HSE06-D3(BJ)//r²SCAN+rVV10 gives the reaction RuCpEt(CO)2 → Ru(C5H5)Et(CO)* + CO (RuCpEt(CO)2 = dicarbonyl(cyclopentadienyl)(ethyl)ruthenium) on a-SiO2 with an OH site density of 4.1 sites/nm² (1.45 nm² cell) (remark: r2SCAN+rVV10 missed its lab check on barriers; one patch of a glass that a learned potential made; the slab has a lower form) an activation energy E_a referenced to the adsorbed state of 2.46 eV and an energy of the transition state with respect to the separated reactants of 1.30 eV.

RPBE predicts that a titanium dopant on a nickel site (Ti_Ni) in nickel silicide (NiSi) [#62] (remark: not checked against measurements) has a ΔE_f relative to the most stable Ti site (Ni-rich limit set by E_f = 0 for a native defect) of 1.75 eV, a ΔE_f relative to the most stable Ti site (Si-rich limit set by E_f = 0 for a native defect) of 0.00 eV and an E_f − E_f,min for Ti sites at mid-range chemical potentials of 0.00 eV.

BEEF-vdW on rescaled rev-vdW-DF2 geometries gives inward diffusion of H at the ferromagnetic Ni(111) surface (2.1 H atoms/nm², from its most stable site on the surface to that up to 2.15 Å deep) a ZPE-uncorrected overall barrier of 0.75 eV.

r2SCAN predicts that NiAl [Pm-3m] (in uniaxial strain normal to (111), lateral lattice held) (remark: past the first instability in r2SCAN) has a tensile stress (true) at 33% extension of 29.3 GPa and a tensile stress (true) at 36% extension of 28.9 GPa.

ωB97M-V//ωB97X-D3(BJ) gives the gas-phase dissociation CoH2F⁺ (rearranged) → CoH2⁺ (rearranged) + F (remark: not checked against measurements; unsure, as CCSD(T) disagrees) an E_diss at 0 K of 3.47 eV.

r²SCAN+rVV10 predicts that Ca-doped polar orthorhombic ZrO2 (Pca2₁) with Ca on 3.12% of cation sites and charge-compensating vacancies on 1.56% of O sites (clamped to the polar phase's (001) plane at -3% biaxial strain, in its own lowest orientation, one quasi-random Zr31CaO63 cell) has an effective number of nearest neighbors of Ca of 5.9, an average bond distance of Ca to its bonded neighbors of 2.291 Å, an effective number of nearest neighbors of Zr of 6.6, an average bond distance of Zr to its bonded neighbors of 2.134 Å, an effective number of nearest neighbors of O of 3.4 and an average bond distance of O to its bonded neighbors of 2.135 Å.

harmonic transition-state theory on optB88-vdW//rev-vdW-DF2 predicts that the reaction Al(N(CH3)2)(CH3)* → Al(N(CH3)2)* + CH3* on Al-terminated γ-TiAl(110) (remark: the same calculation in rev-vdW-DF2 missed its lab check on barriers; only an estimate, as no saddle converged) has a log10 of the forward rate constant in s⁻¹ at 200 °C of 2.9, a log10 of the forward rate constant in s⁻¹ at 300 °C of 4.6, a log10 of the forward rate constant in s⁻¹ at 400 °C of 5.8 and a 300 °C reverse rate constant per site at unit coverages, log10(k/s⁻¹) of 11.7.

rev-vdW-DF2 predicts that the reaction RuO3(OH)* → RuO4* + H* on Ru(10-11) (remark: this method missed its lab check; a bond is so stretched that an adsorbate may be little more than its pieces; the barrier may be far too high, as the path may not begin at the reactant's lowest pose) has a barrier height from the adsorbed reactant to the transition state of 1.33 eV.

ωB97M-V//ωB97X-D3(BJ) predicts that dissociative electron capture by gaseous TeO2Br2 to give TeOBr2 + O⁻ (remark: not checked against measurements) has a thermodynamic energy threshold E_thr at 0 K of 0.49 eV.

HSE06 on r²SCAN geometries predicts that an In atom (bonded to 4 O and 1 H; to 5 O without the defect; 1.99 Å from the defect) at interstitial H (charge -1; as H on metal; nearest metals In at 1.9 Å, In at 2.0 Å, In at 2.7 Å, Zn at 2.9 Å and In at 3.2 Å) in amorphous In-Ga-Zn oxide (In:Ga:Zn = 3:1:1) (remark: such values missed their lab check, which had only other elements; a learned potential made the glass; usually not the lowest form at this charge; includes a lasting rearrangement of the glass; the sign means little, as η is near 1) has a ¹¹⁵In NQCC (C_Q) of -231 MHz.

PBEsol predicts that Sc on Cu's site at the 1/2⟨110⟩ edge dislocation in Cu [Fm-3m] (Burgers vector 1/2⟨110⟩, line along ⟨112⟩, glide plane (111), one defect per 8.7 Å of line) has a d_NN(Sc) in the bulk of 2.6 Å and a Lowdin charge of Sc, bulk of -0.15 e.

r²SCAN+rVV10 predicts that the reaction N-H* + HfCp2Cl2 → N-Hf(C5H5)2Cl* + HCl (HfCp2Cl2 = dichlorobis(cyclopentadienyl)hafnium) on non-crystalline Si3N4 with 4.3 surface NH2 and 4.3 surface NH per square nanometer (1.16 nm² cell) (remark: this method missed its lab check on barriers; its edge-sharing tetrahedra may be unusually reactive; one patch of a glass that a learned potential made; the adsorbed and transition states count from slightly different forms of the surface; the slab has a lower form) has an activation energy E_a referenced to the adsorbed state of 0.95 eV.

scalar-relativistic CCSD(T) gives a single gas-phase pair of neutral Sc and Mn atoms (lowest electronic state found, head-on collision, by centre-of-mass energy) (remark: not checked against measurements) a minimum interatomic separation R_min in a collision at 30 eV of 1.129 Å, a minimum interatomic separation R_min in a collision at 100 eV of 0.891 Å, a minimum interatomic separation R_min in a collision at 300 eV of 0.692 Å, a minimum interatomic separation R_min in a collision at 1000 eV of 0.500 Å and a minimum interatomic separation R_min in a collision at 3000 eV of 0.334 Å.

r²SCAN+rVV10 predicts that the reaction MoO2Cl2 → MoO2Cl* + Cl* (dissociative adsorption) on clean Pd(111) (1.05 nm² cell) (remark: not checked against measurements; r2SCAN+rVV10's magnetism here may be an artefact) has an E_ads before reaction (negative = bound) of -1.67 eV, an energy change on going from the separated reactants to the product of -2.13 eV and a best-site reaction energy, separated reactants to product (best of the sites found) of -2.26 eV.

PBEsol + Boltzmann transport gives Al-terminated θ-CuAl2(110) with a flat, clean surface (cut with its top layer 1.35 Å above the next (Al) layer, termination variant 1, primitive surface cell) (remark: the same calculation in r2SCAN missed its lab check on pure metals) a surface diffuseness 1 − p (0 = fully specular) of 0.376, a surface-scattering contribution to the resistivity–thickness product per surface, thick-film limit, averaged over current directions of 4.69 μΩ cm nm, an excess resistivity × film thickness per surface, thick-film limit, for current flow along [001] of 3.80 μΩ cm nm, an excess resistivity × film thickness per surface, thick-film limit, for current flow along [1-10] of 5.58 μΩ cm nm, a 1 - p, unrelaxed (0 for a specular surface) of 0.409 and a dρ/d(1/t) per surface in the thick-film limit for specularity parameter p = 0 of 12.49 μΩ cm nm.

r²SCAN (VASP) gives As_Ge at the (111) extrinsic stacking fault in Ge [#227] (charge 0, with its carrier, as in a heavily doped crystal) a relaxation volume far from the fault of 7.4 Å^3.

B3LYP-D4/C-PCM gives the intermediate state in Si-O bond cleavage by HCl(aq) in SiO2 modeled as the cluster Si(OSiH3)(OH)2-OSiH3 (3 further explicit waters, etchant at 1 mol/L, its parts already together, associative path; at this point: adduct) an interatomic distance r(Si-O) for the bond to the departing group of 1.865 Å, a length of the new Si-Cl bond of 2.291 Å and an angle between the newly formed bond and the leaving-group bond of 179 deg.

LAK on r²SCAN geometries gives an H atom (neighbours Zn at 1.77 Å (which has 4 O), In at 1.84 Å (4 O); nearest O at 2.38 and 2.39 Å) at an O vacancy holding one H (charge 0; as H on metal; the missing O was bonded to 2 In and 2 Zn; nearest metals In at 2.0 Å, Zn at 2.1 Å, In at 2.2 Å, Zn at 2.3 Å and Zn at 3.0 Å) in amorphous InZnO_x (In/Zn = 1/1) (remark: not checked against measurements; a learned potential made the glass; it may ionize in a larger cell; this form is never the stable one in HSE06) an isotropic ¹H HFCC of 17.6 MHz, a ¹H HFCC (smallest-magnitude principal component) of 16.6 MHz, a principal ¹H hyperfine coupling constant of intermediate magnitude of 17.1 MHz and a ¹H hyperfine coupling tensor principal component (largest in magnitude) of 19.1 MHz.

scalar-relativistic r²SCAN predicts that a single gas-phase pair of neutral Be and Ca atoms (lowest electronic state found, classical scattering by the repulsive part of the potential, by centre-of-mass energy) (remark: not checked against measurements) has a σ_MT(E = 100 eV) of 1.94 Å², a σ_MT(E = 300 eV) of 0.924 Å², a σ_MT(E = 1000 eV) of 0.354 Å² and a σ_MT(E = 3000 eV) of 0.128 Å².

DD-PBE0 on HSE06 geometries predicts that a fluorine dopant on a carbon site paired with a phosphorus dopant on a silicon site (F_C–P_Si) in 4H-CSi [#186] (4H polytype, charge +1, spin 1/2, on the hexagonal site of Si and the quasi-cubic site of C, about C1 symmetry, nucleus: Si with 3 C at 1.86 to 1.88 Å, with the most spin) has a ∫(ρ↑ − ρ↓) dV over the atom's Voronoi cell of 0.410 electrons.

r2SCAN predicts that interstitial Si in TiSi2 [Fddd] (with a the shortest axis and c the longest) (remark: not checked against measurements) has a pressure derivative of the migration enthalpy, ∂H_m/∂p, for hops along c of 0.8 Å^3, a ν* (Vineyard), ∥ c of 3.0 THz and a magnitude of the imaginary frequency at the saddle point along c of 2.6 THz.

rev-vdW-DF2 on r²SCAN+rVV10 geometries gives the reaction Si-H + NH3 → Si-NH2 + H2 of one molecule with one Si-H bond in hydrogenated amorphous silicon carbon nitride (SiCN:H) with 21 at.% H (model composition Si46N32C26H28) (at one 1.49 Å bond picked for a low transition state, with the attacked Si bonded to 1 H and 3 N, and the leaving H to 1 Si) (remark: not checked against measurements; the glass is a bond-switching model; this glass's gap and easiest reactions may be those of defects) an energy of the pre-reaction complex relative to the gas-phase molecule and the bare glass of -0.46 eV.

transition-state theory on optB88-vdW//r²SCAN+rVV10 predicts that the reaction Si-H* + Hf(MeCp)2Me2 → Si-Me* + HfH(MeCp)2Me (Hf(MeCp)2Me2 = dimethylbis(methylcyclopentadienyl)hafnium) on 2×1-reconstructed Si(100) with both atoms of each dimer terminated by one H apiece (1.18 nm² cell, gas at 10 Pa) (remark: r2SCAN+rVV10 missed its lab check on sticking probabilities; crowded by its periodic images; with estimated vibrations) has a log10 of the net rate per site in s⁻¹ at 150 °C, for this reaction in the absence of competing ones of -8.1, a log10 of the net rate per site in s⁻¹ at 250 °C, for this reaction in the absence of competing ones of -7.0, a log10 of the net rate per site in s⁻¹ at 350 °C, for this reaction in the absence of competing ones of -6.2 and a log10 of the net rate per site in s⁻¹ at 450 °C, for this reaction in the absence of competing ones of -5.6.

LDA gives polar orthorhombic (Pca21) ZrO2 with Ge on 3.12% of the cation sites and uncompensated vacancies on 3.12% of the O sites (stress-free, one quasi-random Zr31GeO62 cell, single domain, axis 1 the long one and 3 along the polarization as counted from fluorite) (remark: not checked against measurements) an e33 of -1.87 C/m2, an e31 of -1.20 C/m2, an e32 of -1.96 C/m2, an e15 of -0.16 C/m2 and an e24 of 0.75 C/m2.

PBEsol ΔSCF on r²SCAN+rVV10 geometries gives a surface W atom (bonded to 10 W, and to In of the adsorbate; level with the adsorbate-free surface's top heavy atom; one of 4 alike) beside reacted InMe3 (split into CH3In (on W) and 2 × CH3 (on W)) on clean W(110) (coverage 0.88 per nm²) (remark: its lab check passed, but had no case like this; other products may be lower) a binding energy of the W 4f7/2 photoemission line (zero at the Fermi level, calibrated using one measured line) of 31.04 eV and a XPS chemical shift of W 4f7/2 from the substrate component of -0.35 eV.

r²SCAN+rVV10 gives O-precovered Mo(110) (θ_O = 0.5 ML, 2×1, threefold hollows) after F adsorption to a coverage of 21.5 nm⁻² (1.12 nm² cell) (remark: a rebuilt layer, which a real surface needn't reach; from a provisional projection) an average ICOHP per intact Mo–Mo back bond before the surface is modified, for a lifted surface Mo that goes on to bind 6 added F of -1.73 eV and an avg. ICOHP, intact back bonds to Mo (modified surface, lifted surface Mo bonded to 6 added F) of -1.85 eV.

LDA predicts that tetragonal (P42/nmc) ZrO2 with Y on 6.25% of the cation sites, Gd on 6.25% of the cation sites and compensating vacancies on 3.12% of the O sites (stress-free, one quasi-random Zr28Y2Gd2O62 cell) (remark: not checked against measurements) has a mean high-frequency relative permittivity of 5.42.

RPBE//r²SCAN+rVV10 predicts that the reaction Ga* + 3 F* + 2 Al(CH3)3(g) → Ga vacancy + GaF(CH3)2(g) + 2 AlF(CH3)2(g) at a top Ga atom (originally bonded to 5 F) on GaF3(01-12) at its fivefold site (2.01 nm² cell) (remark: r2SCAN+rVV10 missed its lab check on which materials etch) has a total reaction energy per atom removed of -0.33 eV.

r²SCAN+rVV10 predicts that a substrate-free ZrO2 film with a thickness of 8 cation layers, cut parallel to the (011) plane of the polar Pca21 crystal (polar axis c, with 3 NH3 taken up on each face per 38 Å² cell) (remark: not checked against measurements; it may have no barrier to the lower form; only metastable) has an avg. O bond length (O CN = 3, negative polar face) of 2.10 Å, a mean QTAIM charge of O coordinated by 3 cations at the negative-polarization surface of -1.30 e, an average cation–OH bond length for 2-fold coordinated OH on the negative polar surface of 2.20 Å and an average net Bader charge of 2-fold cation-coordinated OH at the negative polar surface of -0.72 e.

ωB97M-V//r²SCAN+rVV10 predicts that the reaction C6H11O* + H2 → C6H12O + H* at a full inhibitor layer of 3-hexyne (bound by hexyne + H* → C6H11*; 2.7 per nm²) on a-TiO2 with an OH site density of 4.1 sites/nm² (1.46 nm² cell) (remark: r2SCAN+rVV10 missed its lab check on layers' densities and losses; one patch of a glass that a learned potential made) has an energy of the transition state with respect to the separated reactants of 1.51 eV, a ΔE_r for forming the adsorbed products from the non-interacting reactants of 1.01 eV, an energy of the separated products relative to the separated reactants of 1.98 eV and a gaseous product desorption energy of 0.97 eV.

r2SCAN gives an O atom (bonded to 2 In and 1 Zn; 3.01 Å from the defect) at interstitial H (charge -1; as a hydroxyl; nearest metals Ga at 2.5 Å, Zn at 2.6 Å, Ga at 2.6 Å, In at 2.8 Å and Ga at 3.0 Å) in InGaZnO4 quenched into the amorphous state at 270 K ps⁻¹ (remark: not checked against measurements; a learned potential made the glass; metals trap two of the electrons, and in HSE06 such forms are almost never as stable as charge +1; includes a lasting rearrangement of the glass; without the cell's charged background, about 0.2 eV higher per unit of positive charge; with the core hole its sign may differ) an initial-state ΔBE(O 1s) vs. the O mean in the defect-free film of -0.44 eV and an O 1s BE shift (initial state only, same atom, defective minus pristine) of 0.34 eV.

PBE0-D3(BJ) gives gaseous MoOCl4 a bond length between the central Mo atom and the ligand Cl atom of 2.278 Å, a bond length between the central Mo atom and the ligand O atom of 1.633 Å, an intrinsic atomic orbital (IAO) charge on the central Mo of 1.46 e and a Bader atomic charge at the Mo centre of 2.42 e.